{"formula": "bixbyite indium(III) oxide", "sg": "Ia-3, #206", "case": "(F_{O}–V_{In}) defect complex, charge -1, spin 1/2, on the In site with 6 O at a mean 2.19 Å, about C1 symmetry, nucleus: F with 3 In at 2.21 to 2.31 Å, part of the defect, 4.61 Å from the atom with the most spin", "xc": "HSE06", "remark": "this charge is never the stable one; in a test radical the isotropic part was over 25% off the all-electron value", "Fermi contact hyperfine constant for ¹⁹F [MHz]": -0.35, "anisotropic hf coupling A_aniso of ¹⁹F (A∥ = A_iso + 2A_aniso) [MHz]": 0.71}
{"formula": "Si (silicon)", "case": "(Au_{Si}–F_{i}) defect complex, charge +1, spin 1/2, about Cs symmetry, nucleus: F with 1 Si at 1.62 Å, part of the defect, 3.19 Å from the atom with the most spin", "xc": "DD-PBE0 on HSE06 geometries", "remark": "rough, as it's sensitive to the k-mesh", "Fermi contact hyperfine constant for ¹⁹F [MHz]": -6.01, "anisotropic hf coupling A_aniso of ¹⁹F (A∥ = A_iso + 2A_aniso) [MHz]": 4.41}
{"formula": "GaN (gallium nitride)", "case": "(V_{Ga}–F_{i}) defect complex, charge -1, spin 1/2, about C1 symmetry, nucleus: F with 1 N at 1.44 Å, part of the defect, 2.51 Å from the atom with the most spin", "xc": "r²SCAN on HSE06 geometries", "remark": "in a test radical the isotropic part was over 25% off the all-electron value", "Fermi contact hyperfine constant for ¹⁹F [MHz]": 25.0, "anisotropic hf coupling A_aniso of ¹⁹F (A∥ = A_iso + 2A_aniso) [MHz]": 46.8}
{"formula": "α-Al2O3", "sg": "R-3c", "case": "F on O's site next to a vacancy of Al, charge -1, spin 1/2, about C1 symmetry, nucleus: F with 3 Al at 1.84 to 2.05 Å, part of the defect, 3.1 Å from the atom with the most spin", "xc": "r²SCAN on HSE06 geometries", "remark": "in a test radical the isotropic part was over 25% off the all-electron value", "Fermi contact hyperfine constant for ¹⁹F [MHz]": -3.54, "anisotropic hf coupling A_aniso of ¹⁹F (A∥ = A_iso + 2A_aniso) [MHz]": 2.69}
{"formula": "sinoite (disilicon dinitride oxide)", "case": "(F_{O}–V_{Si}) defect complex, charge -1, spin 1, about C1 symmetry, nucleus: F with 1 Si at 1.58 Å, part of the defect, 3.01 Å from the atom with the most spin", "xc": "r²SCAN on HSE06 geometries", "remark": "in a test radical the isotropic part was over 25% off the all-electron value", "Fermi contact hyperfine constant for ¹⁹F [MHz]": -7.41, "anisotropic hf coupling A_aniso of ¹⁹F (A∥ = A_iso + 2A_aniso) [MHz]": 1.96}
{"formula": "ZnO (zinc oxide)", "case": "(F_{O}–N_{O}) defect complex, charge +1, spin 1/2, about Cs symmetry, nucleus: F with 4 Zn at 2.15 to 2.24 Å, part of the defect, 3.21 Å from the atom with the most spin", "xc": "DD-PBE0 on HSE06 geometries", "Fermi contact hyperfine constant for ¹⁹F [MHz]": -12.6, "anisotropic hf coupling A_aniso of ¹⁹F (A∥ = A_iso + 2A_aniso) [MHz]": 0.42, "atomic spin population (Voronoi partitioning) [electrons]": -0.002}
{"formula": "α-quartz SiO2", "sg": "P3221", "case": "F on O's site next to P on Si's site, charge +1, spin 1/2, about C1 symmetry, nucleus: F with 1 Si at 1.59 Å, part of the defect, 2.87 Å from the atom with the most spin", "xc": "DD-PBE0 on HSE06 geometries", "remark": "this charge is never the stable one", "Fermi contact hyperfine constant for ¹⁹F [MHz]": 10.9, "anisotropic hf coupling A_aniso of ¹⁹F (A∥ = A_iso + 2A_aniso) [MHz]": 2.19, "atomic spin population (Voronoi partitioning) [electrons]": 0.001}
{"formula": "monoclinic zirconium dioxide", "sg": "P2_1/c, #14", "case": "(F_{i}–H_{i}) defect complex, charge -1, spin 1/2, about C1 symmetry, nucleus: F with 3 Zr at 2.11 to 2.48 Å and 2 O at 2.26 to 2.27 Å, part of the defect, 3.43 Å from the atom with the most spin", "xc": "r²SCAN on HSE06 geometries", "remark": "this charge is never the stable one; in a test radical the isotropic part was over 25% off the all-electron value", "Fermi contact hyperfine constant for ¹⁹F [MHz]": 4.55, "anisotropic hf coupling A_aniso of ¹⁹F (A∥ = A_iso + 2A_aniso) [MHz]": 3.11}
{"formula": "monoclinic hafnia", "sg": "P2_1/c, #14", "case": "F_{O} defect, charge 0, spin 1/2, on the O site with 3 Hf at a mean 2.08 Å, about C1 symmetry, nucleus: F with 3 Hf at 2.18 to 2.26 Å and 1 O at 2.48 Å, part of the defect, 2.21 Å from the atom with the most spin", "xc": "HSE06", "remark": "in a test radical the isotropic part was over 25% off the all-electron value", "Fermi contact hyperfine constant for ¹⁹F [MHz]": 11.9, "anisotropic hf coupling A_aniso of ¹⁹F (A∥ = A_iso + 2A_aniso) [MHz]": 5.07}
{"formula": "monoclinic InGaZnO4 (IGZO)", "sg": "P2/m, #10", "case": "(F_{O}–Li_{Zn}) defect complex, Ga and Zn ordered in rows, charge +2, spin 1, on the O site with 3 In and 1 Zn at a mean 2.12 Å, about C1 symmetry, nucleus: F with 1 Li at 2.04 Å and 3 In at 2.29 to 2.33 Å, part of the defect, 2.79 Å from the atom with the most spin", "xc": "PBEsol on HSE06 geometries", "remark": "in a test radical the isotropic part was over 25% off the all-electron value", "Fermi contact hyperfine constant for ¹⁹F [MHz]": -3.78, "anisotropic hf coupling A_aniso of ¹⁹F (A∥ = A_iso + 2A_aniso) [MHz]": -3.96}
{"formula": "HfZrO4", "sg": "Pc", "case": "F on O's site, polar orthorhombic phase, Hf and Zr in alternate (001) planes, charge 0, spin 1/2, on the O site with 1 Hf and 2 Zr at a mean 2.11 Å, about C1 symmetry, nucleus: F with 2 Zr at 2.20 to 2.30 Å, 1 Hf at 2.23 Å and 1 O at 2.47 Å, part of the defect, 2.2 Å from the atom with the most spin", "xc": "DD-PBE0 on HSE06 geometries", "Fermi contact hyperfine constant for ¹⁹F [MHz]": -2.96, "anisotropic hf coupling A_aniso of ¹⁹F (A∥ = A_iso + 2A_aniso) [MHz]": 7.34, "atomic spin population (Voronoi partitioning) [electrons]": 0.017}
{"formula": "monoclinic gallium(III) oxide", "case": "(F_{O}–N_{O}) defect complex, charge +1, spin 1/2, on the O site with 3 Ga at a mean 1.91 Å and the O site with 3 Ga at a mean 1.87 Å, about C1 symmetry, nucleus: F with 2 Ga at 1.92 to 2.17 Å, part of the defect, 2.89 Å from the atom with the most spin", "xc": "DD-PBE0 on HSE06 geometries", "Fermi contact hyperfine constant for ¹⁹F [MHz]": -3.36, "anisotropic hf coupling A_aniso of ¹⁹F (A∥ = A_iso + 2A_aniso) [MHz]": 6.22, "atomic spin population (Voronoi partitioning) [electrons]": 0.002}
{"formula": "A-lanthana", "case": "F_{O} defect, charge 0, spin 1/2, on the O site with 6 La at a mean 2.73 Å, about C3v symmetry, nucleus: F with 6 La at 2.79 to 2.84 Å and 6 O at 3.08 to 3.11 Å, part of the defect, 5.04 Å from the atom with the most spin", "xc": "DD-PBE0 on HSE06 geometries", "remark": "this charge is never the stable one; the defect's images may have set the spin's place", "Fermi contact hyperfine constant for ¹⁹F [MHz]": 0.47, "anisotropic hf coupling A_aniso of ¹⁹F (A∥ = A_iso + 2A_aniso) [MHz]": 3.68, "atomic spin population (Voronoi partitioning) [electrons]": 0.021}
{"formula": "alpha-quartz GeO2", "sg": "P3121", "case": "F on O's site, charge 0, spin 1/2, about C1 symmetry, nucleus: F with 1 Ge at 1.74 Å, part of the defect, 2.49 Å from the atom with the most spin", "xc": "DD-PBE0 on HSE06 geometries", "remark": "this charge is never the stable one", "Fermi contact hyperfine constant for ¹⁹F [MHz]": 736, "anisotropic hf coupling A_aniso of ¹⁹F (A∥ = A_iso + 2A_aniso) [MHz]": 110, "atomic spin population (Voronoi partitioning) [electrons]": 0.102}
{"formula": "rutile TiO2", "sg": "P42/mnm", "case": "F on O's site, charge 0, spin 1/2, about Cs symmetry, nucleus: F with 3 Ti at 2.08 to 2.14 Å, part of the defect, 2.08 Å from the atom with the most spin", "xc": "r²SCAN on HSE06 geometries", "remark": "in a test radical the isotropic part was over 25% off the all-electron value", "Fermi contact hyperfine constant for ¹⁹F [MHz]": 6.13, "anisotropic hf coupling A_aniso of ¹⁹F (A∥ = A_iso + 2A_aniso) [MHz]": 9.48}
{"formula": "4H-silicon carbide", "case": "(F_{C}–N_{C}) defect complex, 4H polytype, charge +1, spin 1/2, on the hexagonal site of C and the quasi-cubic site of C, about C1 symmetry, nucleus: F with 1 Si at 1.61 Å, part of the defect, 2.24 Å from the atom with the most spin", "xc": "DD-PBE0 on HSE06 geometries", "remark": "this charge is never the stable one", "Fermi contact hyperfine constant for ¹⁹F [MHz]": 215, "anisotropic hf coupling A_aniso of ¹⁹F (A∥ = A_iso + 2A_aniso) [MHz]": 44.0, "atomic spin population (Voronoi partitioning) [electrons]": 0.051}